At the r²SCAN level, an O atom (bonded to 2 In and 2 Zn at 1.95 to 2.20 Å) in amorphous InGaZnO4 of low density (4.75 g/cm³) (defect-free, quenched sample 4) (remark: such values missed their lab check; a learned potential made the glass) shows a ¹⁷O QCC (C_Q) of -1.24 MHz and a quadrupolar asymmetry of 0.27.